Simulation summary

Formula  Method  Remark  Energy of the substitutional In above the most stable state of In there [eV]  Energy of the pair of substitutional In and a vacancy on Rh sites above the most stable state of In there [eV]  Energy of the In interstitial or interstitialcy above the most stable state of In there [eV]
In diffusion along the Σ5 (310)[001] symmetric tilt grain boundary in fcc Rh  r²SCAN  this method missed its lab check  0.00  0.97  0.93